DFT results

According to DFT-LDA, Cu2IrOsO6 (R-3) (remark: doubtful: it includes the strain energy of another functional's geometry) has an energy of mixing from CuOsO3 and CuIrO3 in the R-3c structure of -13.24 meV/atom.